[r2SCAN] interstitial O in amorphous In-Ga-Zn-O with an In:Ga:Zn atomic ratio of 1:1:2, charge 0, as a peroxide ion, with O bonded to Ga at 1.93 Å, In at 2.19 Å, and O bonded to In at 2.07 Å, Zn at 2.20 Å (remark: a learned potential made the glass): O-O bond length = 1.479 Å, highest harmonic wavenumber of the defect's atoms, with the host held = 876 cm-1, mean Bader charge of that O = -0.70 e
[r2SCAN] self-trapped holes (a peroxide at charge +2) in amorphous In-Ga oxide (In:Ga = 2:1), charge +2, as a peroxide ion, with O bonded to Ga at 1.90 Å, Ga at 1.99 Å, and O bonded to In at 2.26 Å, In at 2.34 Å (remark: a learned potential made the glass): O-O bond length = 1.490 Å, highest harmonic wavenumber of the defect's atoms, with the host held = 858 cm-1, mean Bader charge of that O = -0.72 e
[r2SCAN] an interstitial O2 molecule in amorphous In-Zn oxide (In:Zn = 1:5), charge -2, as a peroxide ion, with O bonded to Zn at 1.91 Å, Zn at 1.93 Å, and O bonded to Zn at 2.02 Å, Zn at 2.18 Å, Zn at 2.37 Å (remark: a learned potential made the glass): O-O bond length = 1.483 Å, highest harmonic wavenumber of the defect's atoms, with the host held = 878 cm-1, mean Bader charge of that O = -0.71 e
[r2SCAN] interstitial O in amorphous In-Zn oxide (In:Zn = 5:1), charge 0, as a peroxide ion, with O bonded to In at 2.12 Å, In at 2.19 Å, and O bonded to In at 2.18 Å, In at 2.42 Å (remark: a learned potential made the glass): O-O bond length = 1.481 Å, highest harmonic wavenumber of the defect's atoms, with the host held = 886 cm-1, mean Bader charge of that O = -0.72 e
[r2SCAN] peroxide defect formed by hole self-trapping (charge state +2) in amorphous In-Ga-Zn-O (In:Ga:Zn = 1:2:1), charge +2, as a peroxide ion, with O bonded to Ga at 1.91 Å, Zn at 2.07 Å, and O bonded to Zn at 2.01 Å, In at 2.20 Å (remark: a learned potential made the glass; the holes would rather be in the valence band): O-O bond length = 1.480 Å, highest harmonic wavenumber of the defect's atoms, with the host held = 876 cm-1, mean Bader charge of that O = -0.70 e
[r2SCAN] molecular O₂ trapped interstitially in an amorphous In/Ga/Zn oxide, In:Ga:Zn = 1:3:2, charge state 0, triplet O₂, neither O atom bonded to a metal (remark: a learned potential made the glass): O-O bond length = 1.207 Å, highest harmonic wavenumber of the defect's atoms, with the host held = 1561 cm-1, mean Bader charge of that O = -0.05 e
[r2SCAN] peroxide defect formed by hole self-trapping (charge state +2) in amorphous In-Ga-Zn-O (In:Ga:Zn = 1:3:6), charge +2, as a peroxide ion, with O bonded to Zn at 2.01 Å, Zn at 2.09 Å, Zn at 2.14 Å, and O bonded to Ga at 1.92 Å, Zn at 1.97 Å (remark: a learned potential made the glass; the holes would rather be in the valence band): O-O bond length = 1.489 Å, highest harmonic wavenumber of the defect's atoms, with the host held = 868 cm-1, mean Bader charge of that O = -0.70 e
[r2SCAN] molecule of O₂ occupying an interstice in an amorphous oxide of Ga and Zn in the atomic ratio 1:2, charge state 0, triplet O₂, neither O atom bonded to a metal (remark: a learned potential made the glass): O-O bond length = 1.209 Å, highest harmonic wavenumber of the defect's atoms, with the host held = 1572 cm-1, mean Bader charge of that O = -0.04 e